Crystal & Symmetry & System & Functional & Result \\
\hline
ordered Ta0.5Nb0.5WC2 & P3m1 & neutral W vacancy (site 1 of 2), 32-atom supercell, elemental reference states & DFT-PBEsol & formation energy 1.72 eV \\
ZrHf2TiO8 & P-1 & - & DFT-PBE & volume 12.3 Å³/atom \\